DFT results

- α-cristobalite SiO2(101) with 4.9 single silanols per nm², band of the scissor of CH2 bonded to C and Ru (mixed with the C-C stretch of CH2 bonded to C and Ru; antisymmetric deformation of CH3 bonded to C; 2 modes per cell) at the reacting site after the step O-H* + Ru(EtCp)(dmpd) → O-Ru(dmpd)* + EtCpH (dmpd = 2,4-dimethylpentadienyl), 1.6 nm² cell: rev-vdW-DF2 (remark: not checked against measurements; the product may have lower forms) IR intensity per cell with the field normal to the surface 0.7 km/mol